At the harmonic transition-state theory on rev-vdW-DF2 level, WO2Cl2* → WOCl2* + O* over Si-terminated tetragonal WSi2(112) in the presence of 4.0 N(CH3)2 per nm² (supercell area of 1.24 nm²) (remark: this method missed its lab check on clean surfaces' barriers; the surface itself rearranges; the layer rearranges into a higher form than its reference, and a lower one may exist; any barrier to entering the layer is left out; may be too fast, as any rise to the separated fragments isn't counted) shows a log₁₀ of the reaction probability per gas-surface collision at 300 °C, without blocking by the layer of -1.3.
According to r2SCAN meta-GGA, an In atom (bonded to 6 O; 2.66 Å from the defect) at an O vacancy (charge 0; the missing O was bonded to 2 In and 2 Ga; nearest metals Ga at 1.5 Å, Ga at 1.7 Å, In at 2.5 Å, In at 2.7 Å and In at 3.6 Å) in amorphous In-Ga oxide (In:Ga = 3:1) (remark: not checked against measurements; a learned potential made the glass; with the core hole its sign may differ) has an initial-state chemical shift of the In 1s binding energy from its mean in the defect-free film of 0.03 eV and a ΔE_B(In 1s, initial state) with respect to the same site in the defect-free cell of 0.11 eV.
According to DD-RSH-CAM, Zn-site Ag in ZnMgSe2 (space group No. 115) (alloy with ordered site occupancies) (remark: a lower state may be missing; a further charge may be stable; this method missed its lab check) has a lowest charge state that is stable of -1 e.
At the r²SCAN+rVV10 level, the band of the antisymmetric deformation of CH3 bonded to Si (6 modes per cell) at the reacting site after the step O-H* + SiMe3(NMe2) → O-SiMe3* + HNMe2 on OH/H-terminated GaAs(110) (one OH on each surface Ga, one H on each surface As) (1.4 nm² surface cell) (remark: the product may have lower forms) shows a harmonic vibrational frequency of the band's lowest mode of 1433 cm-1, a harmonic wave number of the uppermost mode in the band of 1462 cm-1, a harmonic vibrational wavenumber for light polarised along the surface normal of 1461 cm-1 and an IR frequency in the harmonic approximation, with the E-field along the surface of 1446 cm-1.
At the r2SCAN meta-GGA level, an extra H atom in amorphous Ti47N33O20 (in one cell, at the most stable site, with nearby atoms Ti 1.80, Ti 1.82, Ti 1.93 Å away) (remark: a learned potential made the glass) shows a Bader charge on H of -0.60 e, an approximate partial atomic volume of hydrogen of 2.2 Å3, a H-induced change in total cell magnetization of 0.04 μB and a displacement of the most displaced host atom (O) of 0.16 Å.
At the HSE06 hybrid DFT level, interstitial H near the SiO2/Si0.75Ge0.25(110) interface, with Si0.75Ge0.25 strained to match Si (site 9.4 Å into the Si0.75Ge0.25 layer from interface 2, +1 charge state bonded to 1 Ge + 1 Si, -1 charge state bonded to 1 Si) (remark: one site in one model; a metastable level; includes a wider rearrangement of the stack; its depth differs with its charge; this method missed its lab check) shows a defect transition level (0/-1) above E_V of Si0.75Ge0.25 of 0.31 eV, an energy from the 0/-1 defect transition level up to the Si0.75Ge0.25 CBM of 0.59 eV, a 0/-1 trap level above the valence band edge of amorphous SiO2 of 4.16 eV and a trap level (0/-1) below E_C of a-SiO2 of 3.32 eV.
According to DFT-LDA, a CuInP2S6-type monolayer of AgLaP2Se6 (in a form that is antipolar, with alternate rows of cells reversed, on the polar form's lattice) (remark: not checked against measurements) has a ΔE relative to the polar state of 7.6 meV per 10-atom cell.
At the r²SCAN on HSE06 geometries level, a pair made of O-site F and O-site F in corundum (Al2O3) (charge -1, spin 1/2, about C1 symmetry, nucleus: Al with 5 O at 1.84 to 2.06 Å, 2.61 Å from the atom with the most spin) (remark: this charge is never the stable one; the isotropic part lacks core polarization) shows an a_iso(²⁷Al) of 553 MHz and an axial part b of the aluminum-27 hyperfine interaction (A∥ = A_iso + 2b) of 22.6 MHz.
At the r²SCAN+rVV10 level, the etch step (*Ge)GeBr3 + Br(g) → *Ge• + GeBr4(g) (Br• breaking the last Ge-Ge back bond; once the site has reacted with 2 HBr) on Ge(111), with one H on each top Ge atom (1.25 nm² cell) (remark: without the halogen atom's spin-orbit coupling) shows a change in zero-point energy on adsorption, before reaction of 0.01 eV and a ΔZPE of reaction (separated reactants → separated products) of 0.00 eV.
According to RPBE//rev-vdW-DF2, CH3CHCH(ads) → CH2CHCH(ads) + H(ads) on the Ir(100) surface (remark: not checked against measurements) has a reaction energy at infinite separation of the adsorbed species of -0.39 eV.
At the HSE06 hybrid DFT level, Fe on Ga's site next to interstitial Be in wurtzite GaN (space group P63mc) (charge +2, spin 5/2, about Cs symmetry, nucleus: N with 3 Ga at 1.94 to 1.96 Å and 1 Fe at 1.96 Å, 1.96 Å from the atom with the most spin) shows a ¹⁴N principal hyperfine coupling constant (smallest in magnitude) of 4.30 MHz, a principal component of A(¹⁴N) with the second-largest magnitude of 4.31 MHz, a principal ¹⁴N hyperfine coupling constant of largest magnitude of 7.26 MHz and a part of the ¹⁴N hyperfine constant a_iso due to core-electron spin polarization of -1.68 MHz.
According to DD-r²SCAN, W on Hf's site next to interstitial H in HfZrO4 (space group Pc) (net spin 1 μB at charge +2 and 2 μB at charge +1, in a metastable form at charge +2) (remark: the pair isn't bound at some charges; such values missed their lab check) has a Franck–Condon relaxation energy in charge state +2 after a vertical transition from charge state +1 of 0.92 eV, an electron–phonon coupling strength (Huang–Rhys factor) in charge state +2, from the geometry of charge state +1 of 15, an effective mode energy in charge state +2, one-dimensional +2/+1 configuration coordinate of 56 meV, a Franck–Condon relaxation energy in charge state +1 after a vertical transition from charge state +2 of 0.91 eV, an electron–phonon coupling strength (Huang–Rhys factor) in charge state +1, from the geometry of charge state +2 of 15 and an effective mode energy in charge state +1, one-dimensional +2/+1 configuration coordinate of 54 meV.
According to RPBE//r²SCAN+rVV10, the etch step (*O)Si(OH)3 + H2O(g) → *OH + Si(OH)4(g) (H2O breaking the last Si-O back bond; once the site has reacted with 2 H2O) on α-SiO2 (cristobalite) (101) functionalized with 4.9 NH2 groups per nm² (cell area 1.63 nm²) (remark: r2SCAN+rVV10 missed its lab check on barriers; a lower path may exist; the surface is metastable, as it has a lower form) has a forward barrier from the adsorbed state of 1.69 eV, a ΔE‡ measured from the separated reactants of 1.51 eV and a backward activation energy E_a,b (adsorbed products as reference) of 1.82 eV.
According to rev-vdW-DF2, an antiparallel bilayer of CdCl2 on GaSe midway between AbbA BaC and AbbA CbA stacking (site letters run upward, cations lowercase and anions uppercase, layers constrained to equal in-plane lattice constants) (remark: not checked against measurements) has an electrostatic potential step Δφ across the slab (vacuum above minus below) of 31.2 mV.
According to ωB97M-V/SMD//B3LYP-D4, the cleavage of the Hf–O bond by H3PO4 in water for the Hf(OH)2F-OHf(OH)3 cluster model of HfO2 (3 additional explicit water molecules, 1 M etchant, pathway in which the metal first binds the incoming group) (remark: this method missed its lab check; includes the metal's uptake of water; the metal may hold too few waters; forms with a further bridge, which can be much lower, were left out) has a ΔG of TS1 for Hf-O bond formation at 25 °C with respect to the separate reactants of -105.0 kJ mol⁻¹, a Gibbs free energy of the first intermediate (bond intact, new non-water ligand on the metal) relative to the separated reactants at 25 °C of -165.7 kJ mol⁻¹, a relative free energy of the second transition structure (H transfer) at 25 °C, with the sum of the isolated reactants set to zero of -147.0 kJ mol⁻¹, a free energy of intermediate 2, with the bond unbroken and a new non-aqua ligand on the metal centre, relative to the isolated reactants at 25 °C of -161.0 kJ mol⁻¹ and a G(TS3, Hf-O breaking) − ΣG(isolated reactants) at 25 °C of -114.4 kJ mol⁻¹.
According to r²SCAN ΔSCF on r²SCAN+rVV10 geometries, a surface N atom (bonded to 2 Si, and to C of the adsorbate; 0.3 Å below the adsorbate-free surface's top heavy atom; one of 2 alike) beside intact adsorbed CoCp(CO)2 on clean β-Si3N4(0001) surface (coverage = 0.67/nm2) (remark: its lab check passed, but had no case like this; the surface is metastable, as it has a lower form) has a N 1s binding energy (referenced to the vacuum level of the adsorbate-free surface, calibrated to one measured line) of 403.93 eV, a N 1s relative binding energy (substrate line set to zero) of 1.30 eV, an initial-state contribution to the N 1s core-level shift relative to the substrate peak of 1.23 eV and a final-state component of the N 1s CLS (referenced to the substrate line) of 0.07 eV.
According to ωB97M-V/SMD//B3LYP-D4 with no outer waters, aqueous [As(H2PO4)2(OH)4]⁻ (octahedral, singlet, ligand bound by 2 phosphoryl O, protonated at phosphoryl O ×4; ligand, in any protonation state: phosphate) has an IAO charge on As of 2.11 e, an average IAO charge per H2PO4 ligand of -0.69 e, a ⟨q_IAO⟩ of the OH ligands of -0.43 e and a most positive H atomic charge (IAO) of 0.443 e.
At the r²SCAN molecular dynamics level, the recoil ejection of Ti from the surface of TiN(100) with 3 Cl substituted for each N at 2.8 per nm², from the bare surface (out-of-plane outward kick to Ti, surface bonds 1 Ti-N and 4 Ti-Cl, 0.48 Å below the highest atom, 0.71 nm² cell, T 0 K) (remark: not checked against measurements; the free atom's calculated spin isn't the real one's; from the kinematics of one elastic head-on hit from behind, so not a sputtering threshold) shows a minimum He ion energy needed to transfer the threshold recoil energy of 33.4 eV, a minimum Ne ion energy needed to transfer the threshold recoil energy of 11.4 eV, a minimum Ar ion energy needed to transfer the threshold recoil energy of 9.60 eV, a minimum Kr ion energy needed to transfer the threshold recoil energy of 10.3 eV, a minimum Xe ion energy needed to transfer the threshold recoil energy of 12.2 eV and a minimum incident electron energy to transfer the threshold recoil energy of 177 keV.
According to r²SCAN on HSE06 geometries, a pair made of Si-site Ga and Si-site Mg in 4H-SiC (space group No. 186) (4H polytype, charge 0, spin 3/2, on the hexagonal site of Si and the quasi-cubic site of Si, about Cs symmetry, nucleus: C with 2 Si at 1.82 Å, 1 Ga at 1.99 Å and 1 Mg at 2.08 Å, with the most spin) has a spin density integrated over the atom's Voronoi cell of 0.538 electrons.
At the rev-vdW-DF2//r²SCAN+rVV10 level, the reaction Sn(NH3)2* + 4 F* → Sn vacancy + SnF4(NH3)2(g) at a top Sn atom (originally bonded to 6 F) on SnF4 (001) surface (1.65 nm² supercell) (remark: not checked against measurements) shows an energy required for desorption of the etch product of 3.73 eV.
At the ωB97M-V/SMD//B3LYP-D4 level, the breaking of the Si-O bond in a cluster model of SiO2, SiF3-OSiH3, on reaction with F⁻ in the aqueous phase (1 M etchant, 2 more waters treated explicitly, associative channel) (remark: this method missed its lab check; the change with temperature is unreliable) shows an activation free energy at 80 °C (largest rise from the reactants or any earlier minimum) of 52.1 kJ mol⁻¹ and a log10 of the per-bond transition state theory rate in s⁻¹ at 80 °C in 1 M etchant of 5.2.
According to r2SCAN meta-GGA, Si (space group P63/mmc) (hexagonal-diamond structure, in shear on (0001) along [2-1-10], other stresses relaxed) has an interatomic distance of the Si-Si neighbours stretched most by the load at 17.5% strain in shear of 2.401 Å, an interatomic distance of the Si-Si neighbours stretched most by the load at 21% strain in shear of 2.407 Å, an interatomic distance of the Si-Si neighbours stretched most by the load at 24.5% strain in shear of 2.411 Å, an interatomic distance of the Si-Si neighbours stretched most by the load at 28% strain in shear of 2.412 Å and an interatomic distance of the Si-Si neighbours stretched most by the load at 31.5% strain in shear of 2.407 Å.
According to PW6B95-D3(BJ)//ωB97X-D3(BJ), the gas-phase protolysis TaH3Cp2 + N2H4 → TaH3(NH2NH)Cp + CpH (remark: the same calculation in ωB97M-V missed its lab check on transition metals' reaction enthalpies) has a ΔH_r(T = 298 K) of 99.2 kJ mol⁻¹.
According to binary-encounter-Bethe (BEB) theory on G0W0 levels//ωB97X-D3(BJ), gaseous MeSH (name: methanethiol) (remark: not checked against measurements) has a total cross section for ionization by electron impact at 70 eV of 7.53 Å², a total cross section for ionization by electron impact at 100 eV of 7.13 Å², a total cross section for ionization by electron impact at 200 eV of 5.42 Å², a total cross section for ionization by electron impact at 500 eV of 3.07 Å² and a total cross section for ionization by electron impact at 1000 eV of 1.83 Å².